Calculated properties

At the HSE06 level, S hopping between interstitial positions in anatase TiO₂ (path: the lowest for long-range travel, charge +2) (remark: not checked against measurements) shows a lowest principal value of the saddle's elastic dipole less the ground state's orientation average (positive if it expands the crystal) of -2.6 eV, a middle principal value of the saddle's elastic dipole less the ground state's orientation average (positive if it expands the crystal) of 4.2 eV and a highest principal value of the saddle's elastic dipole less the ground state's orientation average (positive if it expands the crystal) of 7.7 eV.
According to PBEsol, Sn migration by the interstitial mechanism in zinc-blende GaP [F-43m] (path: the lowest for long-range travel, charge +2) (remark: a rival form or path lies close; not checked against measurements) has a lowest principal value of the saddle's elastic dipole less the ground state's orientation average (positive if it expands the crystal) of -3.8 eV, a middle principal value of the saddle's elastic dipole less the ground state's orientation average (positive if it expands the crystal) of -1.8 eV and a highest principal value of the saddle's elastic dipole less the ground state's orientation average (positive if it expands the crystal) of 2.9 eV.
At the r2SCAN level, Ca hopping between interstitial positions in rhombohedral LaAlO₃ [R3̄c] (path: the lowest for long-range travel along one line, charge +2) (remark: rough, as the host's stress is far from linear; a rival form or path lies close; an unconfirmed saddle; not checked against measurements) shows a lowest principal value of the saddle's elastic dipole less the ground state's orientation average (positive if it expands the crystal) of -13.3 eV, a middle principal value of the saddle's elastic dipole less the ground state's orientation average (positive if it expands the crystal) of -2.3 eV and a highest principal value of the saddle's elastic dipole less the ground state's orientation average (positive if it expands the crystal) of 27.2 eV.
At the HSE06 level, N hopping between interstitial positions in bromellite (BeO) (path: the lowest for long-range travel, charge -1) (remark: not checked against measurements) shows a lowest principal value of the saddle's elastic dipole less the ground state's orientation average (positive if it expands the crystal) of -9.5 eV, a middle principal value of the saddle's elastic dipole less the ground state's orientation average (positive if it expands the crystal) of -5.9 eV and a highest principal value of the saddle's elastic dipole less the ground state's orientation average (positive if it expands the crystal) of 14.9 eV.
At the PBEsol level, Sn hopping between interstitial positions in c-BN (path: the lowest for long-range travel, charge +2) (remark: a rival form or path lies close; not checked against measurements) shows a lowest principal value of the saddle's elastic dipole less the ground state's orientation average (positive if it expands the crystal) of -34.3 eV, a middle principal value of the saddle's elastic dipole less the ground state's orientation average (positive if it expands the crystal) of 6.7 eV and a highest principal value of the saddle's elastic dipole less the ground state's orientation average (positive if it expands the crystal) of 39.6 eV.